PBE run on monoclinic cadmium metastannate (CdSnO3) [C2/m, no. 12] finished: formation energy = -1.36 eV/atom